Relaxed structures from a DFT study of Sb on Al's site at the 1/2⟨110⟩ 60° dislocation in Al (Fm-3m)

They can include metastable forms and reference structures, such as a clean host or a free molecule. Learned potentials proposed many of the starting structures, and made any amorphous part.

The defect in the dipole's cell (Al629Sb), relaxed in PBEsol with the first 426 atoms held:
630
Lattice="43.3893 0 -0.7098 1.2841 27.7781 0.7352 0 0 8.5178" pbc="T T T"
Al 42.283 10.453 -0.291
Al 39.009 12.646 -0.262
Al 24.313 5.518 -0.17
Al 40.767 8.048 -0.192
Al 37.442 10.248 -0.186
Al 37.671 3.33 -0.068
Al 29.294 5.449 -0.14
Al 34.268 5.519 -0.109
Al 39.254 5.678 -0.104
Al 26.018 7.792 -0.125
Al 30.944 7.769 -0.119
Al 21.109 7.94 -0.125
Al 35.867 7.873 -0.133
Al 27.684 10.086 -0.096
Al 32.569 10.109 -0.125
Al 22.811 10.21 -0.08
Al 41.154 1.187 -0.003
Al 42.734 3.523 -0.03
Al 2.209 8.272 0.344
Al 3.698 10.674 0.251
Al 0.896 5.864 0.652
Al 2.873 1.386 0.794
Al 4.491 3.717 0.83
Al 44.328 24.488 0.819
Al 40.845 26.63 0.753
Al 41.233 19.77 0.943
Al 42.745 22.14 0.854
Al 8.019 1.49 0.991
Al 42.991 15.171 1.014
Al 18.273 1.177 1.109
Al 13.153 1.408 1.09
Al 9.747 3.768 1.118
Al 6.125 5.994 1.135
Al 41.42 12.756 1.096
Al 20.053 3.373 1.179
Al 14.944 3.61 1.175
Al 21.814 5.596 1.242
Al 43.195 8.152 1.166
Al 39.868 10.345 1.187
Al 36.594 12.546 1.214
Al 35.153 3.246 1.332
Al 26.805 5.466 1.262
Al 31.78 5.468 1.298
Al 36.758 5.592 1.316
Al 16.768 5.804 1.251
Al 41.759 5.77 1.322
Al 11.492 6.012 1.274
Al 28.48 7.762 1.299
Al 33.406 7.808 1.298
Al 23.559 7.853 1.292
Al 18.676 8.045 1.302
Al 38.322 7.954 1.264
Al 13.914 8.303 1.338
Al 25.244 10.131 1.331
Al 30.127 10.079 1.312
Al 35.008 10.167 1.269
Al 38.609 1.086 1.392
Al 40.196 3.424 1.367
Al 9.278 8.399 1.398
Al 20.391 10.314 1.353
Al 15.6 10.571 1.396
Al 22.07 12.585 1.393
Al 17.28 12.84 1.433
Al 10.841 10.766 1.463
Al 12.485 13.056 1.479
Al 18.94 15.113 1.468
Al 14.131 15.335 1.505
Al 9.285 15.421 1.545
Al 15.8 17.611 1.541
Al 2.543 26.828 1.519
Al 4.59 8.361 1.597
Al 6.091 10.733 1.584
Al 7.673 13.087 1.55
Al 4.438 15.35 1.617
Al 1.169 17.57 1.647
Al 6.042 17.709 1.586
Al 10.927 17.733 1.557
Al 2.744 19.945 1.594
Al 17.502 19.881 1.586
Al 12.593 20.028 1.586
Al 7.667 20.05 1.58
Al 4.342 22.299 1.57
Al 14.298 22.302 1.631
Al 9.317 22.37 1.6
Al 5.97 24.639 1.578
Al 7.621 26.969 1.622
Al 2.851 12.971 1.67
Al 16.026 24.549 1.694
Al 10.992 24.67 1.651
Al 12.698 26.944 1.728
Al 1.298 10.569 1.763
Al 17.784 26.762 1.766
Al 1.9 3.621 2.147
Al 0.314 1.288 2.159
Al 3.465 5.945 2.217
Al 41.802 24.394 2.223
Al 43.389 26.731 2.198
Al 5.437 1.463 2.298
Al 43.678 19.864 2.326
Al 7.12 3.751 2.441
Al 43.83 12.869 2.449
Al 42.132 17.473 2.403
Al 15.714 1.298 2.523
Al 10.59 1.477 2.476
Al 42.283 10.453 2.548
Al 40.58 15.061 2.495
Al 17.508 3.488 2.596
Al 12.357 3.721 2.583
Al 40.767 8.048 2.648
Al 39.009 12.646 2.577
Al 29.294 5.449 2.7
Al 24.312 5.518 2.669
Al 34.268 5.519 2.73
Al 19.304 5.694 2.663
Al 39.254 5.678 2.736
Al 14.176 5.92 2.684
Al 8.78 6.023 2.666
Al 26.018 7.792 2.714
Al 30.943 7.769 2.72
Al 21.109 7.94 2.714
Al 35.867 7.873 2.706
Al 16.274 8.166 2.736
Al 27.684 10.086 2.743
Al 32.569 10.109 2.714
Al 37.442 10.248 2.653
Al 41.154 1.187 2.837
Al 37.671 3.33 2.771
Al 42.734 3.523 2.809
Al 11.592 8.408 2.785
Al 22.811 10.21 2.76
Al 17.988 10.436 2.791
Al 13.221 10.698 2.846
Al 19.672 12.708 2.832
Al 6.946 8.365 2.88
Al 8.466 10.761 2.934
Al 14.886 12.964 2.875
Al 10.078 13.096 2.929
Al 16.541 15.235 2.907
Al 11.711 15.399 2.942
Al 18.22 17.507 2.947
Al 5.264 13.044 3.023
Al 6.861 15.402 2.995
Al 3.602 17.651 3.031
Al 8.484 17.739 2.988
Al 13.367 17.689 2.969
Al 5.204 20.01 3.003
Al 15.051 19.967 3.008
Al 10.131 20.057 3.002
Al 1.852 22.226 2.984
Al 6.83 22.35 3.002
Al 11.806 22.353 3.037
Al 3.457 24.572 2.968
Al 8.481 24.676 3.034
Al 5.082 26.911 2.983
Al 3.698 10.674 3.091
Al 2.017 15.271 3.087
Al 16.796 22.224 3.058
Al 18.557 24.448 3.121
Al 13.506 24.626 3.097
Al 10.161 26.978 3.105
Al 2.209 8.272 3.184
Al 15.237 26.868 3.173
Al 0.896 5.864 3.491
Al 2.873 1.386 3.633
Al 40.845 26.63 3.592
Al 4.491 3.717 3.669
Al 42.745 22.14 3.694
Al 44.328 24.488 3.658
Al 8.019 1.49 3.83
Al 41.233 19.77 3.782
Al 18.273 1.177 3.948
Al 13.153 1.408 3.929
Al 41.42 12.756 3.935
Al 42.991 15.171 3.853
Al 20.053 3.373 4.018
Al 14.944 3.61 4.014
Al 9.747 3.768 3.958
Al 6.125 5.994 3.974
Al 43.195 8.152 4.005
Al 39.868 10.345 4.027
Al 26.805 5.466 4.102
Al 31.78 5.468 4.137
Al 21.814 5.596 4.082
Al 16.768 5.804 4.09
Al 11.492 6.012 4.114
Al 28.48 7.762 4.138
Al 33.406 7.808 4.137
Al 23.559 7.853 4.131
Al 18.676 8.045 4.142
Al 38.322 7.954 4.104
Al 35.008 10.167 4.108
Al 36.594 12.546 4.053
Al 38.609 1.086 4.231
Al 35.153 3.246 4.171
Al 40.196 3.424 4.206
Al 36.758 5.592 4.155
Al 41.759 5.77 4.161
Al 13.914 8.303 4.177
Al 9.278 8.399 4.238
Al 25.244 10.131 4.17
Al 30.127 10.079 4.152
Al 20.391 10.314 4.192
Al 15.6 10.571 4.235
Al 22.07 12.585 4.233
Al 10.841 10.766 4.302
Al 17.28 12.84 4.272
Al 12.485 13.056 4.318
Al 18.94 15.113 4.308
Al 14.131 15.335 4.344
Al 4.59 8.361 4.436
Al 6.091 10.733 4.423
Al 7.673 13.087 4.389
Al 9.285 15.421 4.384
Al 15.8 17.611 4.38
Al 6.042 17.709 4.425
Al 10.927 17.733 4.397
Al 2.744 19.945 4.433
Al 17.502 19.881 4.426
Al 12.593 20.028 4.425
Al 7.667 20.05 4.419
Al 4.342 22.299 4.409
Al 9.317 22.37 4.44
Al 5.97 24.639 4.417
Al 2.543 26.828 4.358
Al 2.851 12.971 4.509
Al 4.438 15.35 4.456
Al 1.169 17.57 4.487
Al 14.298 22.302 4.47
Al 16.026 24.549 4.533
Al 10.992 24.67 4.49
Al 7.621 26.969 4.461
Al 1.298 10.569 4.602
Al 17.784 26.762 4.605
Al 12.698 26.944 4.567
Al 0.314 1.288 4.998
Al 1.9 3.621 4.986
Al 43.389 26.731 5.037
Al 5.437 1.463 5.137
Al 3.465 5.945 5.056
Al 41.802 24.394 5.062
Al 42.132 17.473 5.243
Al 43.678 19.864 5.165
Al 10.59 1.477 5.316
Al 7.12 3.751 5.281
Al 43.83 12.869 5.289
Al 40.58 15.061 5.334
Al 15.714 1.298 5.362
Al 17.508 3.488 5.436
Al 12.357 3.721 5.422
Al 42.283 10.453 5.387
Al 39.009 12.646 5.417
Al 29.294 5.449 5.539
Al 24.312 5.518 5.508
Al 19.304 5.694 5.502
Al 14.176 5.92 5.523
Al 8.78 6.023 5.506
Al 35.867 7.873 5.545
Al 40.767 8.048 5.487
Al 37.442 10.248 5.493
Al 37.671 3.33 5.61
Al 42.734 3.523 5.648
Al 34.268 5.519 5.57
Al 39.254 5.678 5.575
Al 26.018 7.792 5.553
Al 30.944 7.769 5.56
Al 21.109 7.94 5.553
Al 16.274 8.166 5.576
Al 11.592 8.408 5.624
Al 27.684 10.086 5.582
Al 32.569 10.109 5.554
Al 22.811 10.21 5.599
Al 17.988 10.436 5.63
Al 41.154 1.187 5.676
Al 6.946 8.365 5.72
Al 13.221 10.698 5.685
Al 19.672 12.708 5.671
Al 14.886 12.964 5.714
Al 16.541 15.235 5.746
Al 8.466 10.761 5.773
Al 10.078 13.096 5.768
Al 6.861 15.402 5.835
Al 11.711 15.399 5.781
Al 18.22 17.507 5.787
Al 8.484 17.739 5.827
Al 13.367 17.689 5.809
Al 5.204 20.01 5.842
Al 15.051 19.967 5.847
Al 10.131 20.057 5.841
Al 1.852 22.226 5.823
Al 6.83 22.35 5.841
Al 3.457 24.572 5.807
Al 5.082 26.911 5.823
Al 3.698 10.674 5.93
Al 5.264 13.044 5.863
Al 2.017 15.271 5.926
Al 3.602 17.651 5.871
Al 16.796 22.224 5.897
Al 11.806 22.353 5.877
Al 13.506 24.626 5.936
Al 8.481 24.676 5.873
Al 10.161 26.978 5.945
Al 2.209 8.272 6.023
Al 18.557 24.448 5.96
Al 15.237 26.868 6.012
Al 0.896 5.864 6.33
Al 40.845 26.63 6.432
Al 2.873 1.386 6.472
Al 4.491 3.717 6.508
Al 42.745 22.14 6.533
Al 44.328 24.488 6.497
Al 41.233 19.77 6.622
Al 8.019 1.49 6.669
Al 42.991 15.171 6.692
Al 18.273 1.177 6.787
Al 13.153 1.408 6.769
Al 9.747 3.768 6.797
Al 6.125 5.994 6.814
Al 43.195 8.152 6.845
Al 41.42 12.756 6.775
Al 20.053 3.373 6.858
Al 14.944 3.61 6.853
Al 26.805 5.466 6.941
Al 21.814 5.596 6.921
Al 16.768 5.804 6.929
Al 38.322 7.954 6.943
Al 35.008 10.167 6.948
Al 39.868 10.345 6.866
Al 36.594 12.546 6.893
Al 35.153 3.246 7.01
Al 40.196 3.424 7.046
Al 31.78 5.468 6.976
Al 36.758 5.592 6.995
Al 41.759 5.77 7
Al 11.493 6.012 6.953
Al 28.48 7.762 6.977
Al 33.406 7.808 6.976
Al 23.559 7.853 6.971
Al 18.676 8.045 6.981
Al 13.914 8.303 7.016
Al 25.244 10.131 7.01
Al 30.127 10.079 6.991
Al 20.391 10.314 7.032
Al 38.609 1.086 7.071
Al 9.278 8.399 7.077
Al 15.6 10.571 7.074
Al 10.841 10.766 7.142
Al 22.07 12.585 7.072
Al 17.28 12.84 7.112
Al 18.94 15.113 7.147
Al 7.673 13.087 7.228
Al 12.485 13.056 7.157
Al 14.131 15.335 7.183
Al 9.285 15.421 7.223
Al 15.8 17.611 7.219
Al 10.927 17.733 7.236
Al 4.342 22.299 7.248
Al 2.543 26.828 7.197
Al 4.59 8.361 7.275
Al 6.091 10.733 7.262
Al 2.851 12.971 7.348
Al 4.438 15.35 7.295
Al 1.169 17.57 7.326
Al 6.042 17.709 7.265
Al 2.744 19.945 7.273
Al 17.502 19.881 7.265
Al 12.593 20.028 7.264
Al 7.667 20.05 7.258
Al 14.298 22.302 7.31
Al 9.317 22.37 7.279
Al 5.97 24.639 7.256
Al 10.992 24.67 7.33
Al 7.621 26.969 7.301
Al 1.298 10.569 7.442
Al 16.026 24.549 7.372
Al 17.784 26.762 7.445
Al 12.698 26.944 7.406
Al 0.314 1.288 7.838
Al 1.9 3.621 7.826
Al 3.465 5.945 7.895
Al 41.802 24.394 7.901
Al 43.389 26.731 7.876
Al 5.437 1.463 7.977
Al 43.678 19.864 8.005
Al 7.12 3.751 8.12
Al 43.83 12.869 8.128
Al 42.132 17.473 8.082
Al 15.714 1.298 8.202
Al 10.59 1.477 8.155
Al 40.58 15.061 8.174
Al 17.508 3.488 8.275
Al 12.357 3.721 8.262
Al 19.304 5.694 8.341
Al 8.78 6.023 8.345
Al 14.176 5.92 8.362
Al 16.274 8.166 8.415
Al 11.592 8.408 8.464
Al 17.988 10.436 8.47
Al 13.221 10.698 8.524
Al 19.672 12.708 8.511
Al 6.946 8.365 8.559
Al 8.466 10.761 8.613
Al 14.886 12.964 8.553
Al 10.078 13.096 8.607
Al 16.541 15.235 8.586
Al 11.711 15.399 8.621
Al 18.22 17.507 8.626
Al 13.367 17.689 8.648
Al 3.457 24.572 8.647
Al 5.264 13.044 8.702
Al 6.861 15.402 8.674
Al 3.602 17.651 8.71
Al 8.484 17.739 8.667
Al 5.204 20.01 8.681
Al 15.051 19.967 8.687
Al 10.131 20.057 8.68
Al 1.852 22.226 8.663
Al 16.796 22.224 8.737
Al 6.83 22.35 8.681
Al 11.806 22.353 8.716
Al 8.481 24.676 8.713
Al 5.082 26.911 8.662
Al 2.017 15.271 8.766
Al 18.557 24.448 8.8
Al 13.506 24.626 8.776
Al 10.161 26.978 8.784
Al 15.237 26.868 8.852
Al 25.909 0.882 -0.255
Al 20.822 1.064 -0.305
Al 27.623 3.143 -0.176
Al 22.584 3.277 -0.231
Al 34.177 12.465 -0.161
Al 30.986 0.845 -0.126
Al 32.637 3.179 -0.105
Al 29.325 12.387 -0.089
Al 30.945 14.7 -0.104
Al 36.076 0.998 -0.047
Al 24.475 12.481 -0.046
Al 26.898 21.798 0.179
Al 23.636 24.225 0.286
Al 28.776 24.082 0.425
Al 25.444 26.425 0.379
Al 30.596 26.292 0.539
Al 32.683 21.821 0.593
Al 34.208 24.136 0.712
Al 35.765 26.454 0.705
Al 37.746 21.957 0.848
Al 39.278 24.298 0.797
Al 39.718 17.366 1.037
Al 23.366 0.965 1.132
Al 38.173 14.951 1.135
Al 36.394 19.561 1.084
Al 28.455 0.825 1.232
Al 25.104 3.199 1.207
Al 34.917 17.148 1.184
Al 33.529 0.913 1.343
Al 30.129 3.14 1.283
Al 31.754 12.406 1.299
Al 33.357 14.763 1.262
Al 26.897 12.413 1.354
Al 28.53 14.697 1.361
Al 23.722 14.858 1.42
Al 30.146 16.999 1.35
Al 25.387 17.124 1.44
Al 31.656 19.415 1.351
Al 20.624 17.386 1.505
Al 27.037 19.405 1.48
Al 22.342 19.657 1.554
Al 24.362 21.907 1.619
Al 19.293 22.125 1.637
Al 29.941 21.803 1.733
Al 26.204 24.111 1.73
Al 21.085 24.341 1.701
Al 22.88 26.535 1.778
Al 28.001 26.359 1.854
Al 31.553 24.057 2
Al 33.187 26.362 2.059
Al 35.195 21.881 2.189
Al 36.736 24.206 2.193
Al 38.305 26.535 2.156
Al 40.254 22.046 2.28
Al 38.803 19.667 2.412
Al 20.821 1.066 2.535
Al 37.313 17.255 2.522
Al 25.905 0.893 2.582
Al 22.584 3.276 2.609
Al 35.766 14.846 2.617
Al 34.004 19.462 2.638
Al 30.987 0.842 2.712
Al 27.622 3.144 2.665
Al 32.637 3.179 2.735
Al 29.326 12.386 2.75
Al 34.177 12.464 2.678
Al 30.946 14.704 2.736
Al 32.525 17.072 2.687
Al 36.069 0.994 2.792
Al 24.477 12.483 2.793
Al 26.12 14.756 2.812
Al 27.763 17.032 2.815
Al 29.337 19.379 2.841
Al 21.331 14.982 2.865
Al 23.01 17.253 2.896
Al 24.707 19.522 2.944
Al 19.934 19.772 2.993
Al 27.091 21.808 2.998
Al 21.803 22.018 3.045
Al 23.629 24.224 3.123
Al 28.85 24.051 3.204
Al 25.432 26.431 3.215
Al 20.331 26.649 3.191
Al 32.558 21.827 3.415
Al 30.599 26.3 3.388
Al 35.746 26.44 3.544
Al 34.143 24.112 3.552
Al 39.282 24.298 3.633
Al 37.75 21.953 3.683
Al 39.718 17.366 3.875
Al 36.395 19.556 3.918
Al 23.365 0.964 3.972
Al 25.105 3.198 4.05
Al 38.173 14.95 3.973
Al 34.917 17.143 4.018
Al 28.456 0.826 4.074
Al 30.129 3.141 4.121
Al 31.755 12.405 4.137
Al 33.356 14.763 4.097
Al 33.524 0.905 4.181
Al 26.897 12.414 4.192
Al 28.531 14.703 4.196
Al 30.144 17.016 4.175
Al 31.65 19.414 4.21
Al 23.722 14.857 4.259
Al 25.387 17.125 4.278
Al 20.625 17.385 4.345
Al 27.036 19.405 4.321
Al 22.342 19.657 4.393
Al 29.754 21.746 4.449
Al 24.373 21.907 4.439
Al 19.293 22.125 4.475
Al 26.205 24.117 4.54
Al 21.086 24.34 4.54
Al 22.879 26.536 4.618
Al 27.994 26.375 4.667
Al 31.484 24.003 4.857
Al 33.164 26.339 4.902
Al 35.217 21.873 5.015
Al 36.747 24.208 5.023
Al 38.308 26.536 4.993
Al 40.254 22.046 5.118
Al 38.804 19.665 5.251
Al 25.909 0.883 5.427
Al 20.823 1.065 5.375
Al 22.583 3.276 5.448
Al 37.313 17.252 5.361
Al 30.982 0.838 5.55
Al 27.622 3.144 5.505
Al 34.177 12.464 5.517
Al 35.766 14.847 5.457
Al 32.525 17.058 5.523
Al 34.026 19.436 5.465
Al 36.074 0.998 5.63
Al 32.636 3.177 5.572
Al 29.326 12.388 5.588
Al 24.477 12.481 5.632
Al 30.945 14.707 5.57
Al 26.118 14.753 5.651
Al 21.331 14.983 5.704
Al 27.759 17.016 5.652
Al 23.011 17.255 5.736
Al 29.343 19.309 5.678
Al 24.709 19.527 5.783
Al 19.936 19.775 5.833
Al 26.912 21.789 5.835
Al 21.811 22.02 5.88
Al 28.727 24.097 5.985
Al 23.64 24.225 5.96
Al 20.332 26.649 6.031
Al 25.442 26.427 6.054
Al 30.586 26.274 6.23
Al 32.685 21.802 6.253
Al 34.208 24.129 6.384
Al 35.765 26.452 6.377
Al 37.75 21.953 6.523
Al 39.28 24.298 6.472
Al 39.718 17.366 6.715
Al 23.368 0.961 6.811
Al 38.173 14.951 6.814
Al 36.401 19.552 6.758
Al 28.455 0.82 6.909
Al 25.105 3.197 6.888
Al 33.355 14.763 6.938
Al 34.919 17.14 6.861
Al 33.537 0.921 7.02
Al 30.128 3.139 6.96
Al 26.896 12.412 7.033
Al 31.754 12.407 6.976
Al 28.529 14.692 7.037
Al 30.143 16.988 7.021
Al 31.679 19.354 7.028
Al 23.721 14.857 7.098
Al 25.388 17.125 7.118
Al 20.624 17.385 7.184
Al 27.041 19.391 7.163
Al 22.341 19.657 7.232
Al 24.332 21.907 7.288
Al 19.296 22.125 7.314
Sb 29.798 21.857 7.367
Al 26.203 24.117 7.398
Al 21.088 24.339 7.379
Al 28.007 26.348 7.524
Al 22.883 26.534 7.457
Al 31.669 24.078 7.699
Al 33.216 26.384 7.739
Al 38.307 26.538 7.833
Al 35.239 21.871 7.864
Al 36.753 24.212 7.866
Al 40.252 22.047 7.959
Al 38.804 19.667 8.092
Al 37.312 17.256 8.202
Al 35.766 14.847 8.297
Al 34.021 19.449 8.31
Al 32.528 17.053 8.371
Al 26.117 14.751 8.49
Al 21.331 14.982 8.543
Al 27.758 17.006 8.497
Al 29.343 19.291 8.543
Al 23.012 17.254 8.574
Al 24.709 19.525 8.623
Al 19.936 19.774 8.672
Al 21.808 22.02 8.726
Al 20.33 26.649 8.869
